First-principles data

Calculations on an In atom (bonded to 5 O; 2.73 Å from the defect) at interstitial H (charge +1; as a hydroxyl; nearest metals Zn at 2.3 Å, In at 2.7 Å, Zn at 2.8 Å, In at 2.9 Å and Zn at 3.0 Å) in amorphous In-Zn oxide (In:Zn = 1:2) with r²SCAN (remark: such values missed their lab check, which had only other elements; a learned potential made the glass; includes a lasting rearrangement of the glass) yield a ¹¹⁵In NMR quadrupolar coupling parameter C_Q of 152 MHz and a quadrupole asymmetry parameter η of 0.89.